DFT results

| Compound | Space group | measured | Theory | Result |
|---|---|---|---|---|
| double perovskite Sr2MnReO6 | - | - | r2SCAN | manganese site moment 3.87 μ_B; rhenium site moment -0.40 μ_B |
| MnSe2 | R-3m | MnSe2 (pyrite, Pa-3): ordered moment = 5 μB (for Mn) | r²SCAN+rVV10 | manganese site moment 3.27 μ_B; selenium site moment -0.16 μ_B |
| RuBr2F | No. 71 | - | r²SCAN+rVV10 | ruthenium site moment 0.60 μ_B; fluorine site moment 0.09 μ_B |
| GdPtAs | No. 194 | - | r2SCAN | platinum site moment -0.05 μ_B; arsenic site moment -0.04 μ_B |
| MnCoAl2 | No. 123 | - | r2SCAN | manganese site moment 2.90 μ_B; cobalt site moment -0.27 μ_B; aluminum site moment -0.04 μ_B |
| TaV2O6 | P42/mnm | - | r2SCAN | tantalum site moment 0.04 μ_B; vanadium site moment 1.20 μ_B |
| Mn3Cr(PO4)6 | R3 | - | r²SCAN+U | chromium site moment 0.70 μ_B |
| TlNiO3 | Pnma | - | r2SCAN | nickel site moment 0.97 μ_B |
| Co2NbSn | Fm-3m | - | r2SCAN | cobalt site moment 1.45 μ_B; niobium site moment 0.20 μ_B |
| GaCrTaO6 | No. 102 | - | r2SCAN | chromium site moment 1.72 μ_B |
| double perovskite Sr2NiReO6 | - | - | r2SCAN | nickel site moment 1.68 μ_B; rhenium site moment 0.45 μ_B |
| NpBr4 | No. 12 | - | r²SCAN+rVV10 | neptunium site moment 2.93 μ_B |
| EuCl2·2H2O | No. 15 | - | r²SCAN+rVV10 | europium site moment 6.82 μ_B |
| C6H24Ba2N2NiO24 | No. 2 | - | r²SCAN+U+rVV10 | nickel site moment 1.72 μ_B |
| BiCrS3 | No. 11 | - | r²SCAN+rVV10 | chromium site moment 2.83 μ_B |